## KPd2H (Fd-3m)
optB88-vdW results
bulk modulus B0: 60 GPa

## TaNiCoCu3 (R3m, rhombohedral)
MACE-MPA-0 (machine-learned potential) results
bulk modulus B0: 195 GPa

## MgZnCd5O7 (Cm, monoclinic)
DFT-PBEsol results
bulk modulus B0: 111 GPa

## Cu3AuZn4 (P4/mmm, tetragonal)
PET-MAD-S 1.6 (machine-learned potential) results
bulk modulus B0: 116 GPa

## In2GaAlSb4 (I-42m, tetragonal)
PET-MAD-S 1.6 (machine-learned potential) results
bulk modulus B0: 45 GPa

## PtSn2Se6 (R-3, rhombohedral)
r²SCAN+D3(BJ) results
bulk modulus B0: 35 GPa

## TaIrNi (Imm2, orthorhombic)
SevenNet-0 (machine-learned potential) results
remark: doubtful: it relaxed to a cell whose proportions differ from the given one's by over 8%
bulk modulus B0: 210 GPa

## Sc6Co2Ni3Pt (I4mm, tetragonal)
DFT-r2SCAN results
remark: doubtful
bulk modulus B0: 116 GPa

## GeSbSe3 (R-3, rhombohedral)
SevenNet-0+D3(BJ) (machine-learned potential) results
bulk modulus B0: 22 GPa

## SrGeF6 (R-3, rhombohedral)
HSEsol+SOC results
bulk modulus B0: 5 GPa

## Y3CuIn2Al3 (P-62m, hexagonal)
PET-OMAD-S (machine-learned potential) results
bulk modulus B0: 73 GPa

## Li2InAlSe2S2 (C2)
MACE-MPA-0 (machine-learned potential) results
bulk modulus B0: 36 GPa